Formula	Symmetry	Case	Functional	Remark	Result
CrH₁₆C₈O₂Br₂	#2	(011) surface, outermost layer H, subsurface 2 H, C, HC (out of H₂C), HC, a half-occupied layer of H, C, H, O, H (out of H₂C) and Br, from the bulk band edges	HSE	-	electron affinity 0.0 eV
K2NiF4-type Sr₂HfO₄	-	fluorine-for-oxygen substitution (F_O), at (0, 0, 0.16), Wyckoff 4e, for the growth condition that minimizes the defect's E_f	r2SCAN with HSE06 band edges	The perfect crystal gains by a distortion that a defect or a carrier set off in another calculation, so it is probably unstable at 0 K, and these numbers are for the undistorted form	formation energy with Fermi level in mid gap -1.29 eV
Cu₂HgGeTe₂Se₂	#5	magnesium-for-copper substitution (Mg_Cu)	r2SCAN+rVV10 with HSE06 band edges	further charges may be stable	transition level above valence band (+1/0) 0.42 eV; transition level below conduction band (+1/0) 0.00 eV
In2V0.25Ti0.75O5	Pnma	random alloy	r2SCAN+U	-	mixing energy 0.1 meV/atom; interaction parameter 0.002 eV per shared site; net spin moment 0.03 μB/atom; density 6.27 g/cm³; volume above Vegard's law 0.0 %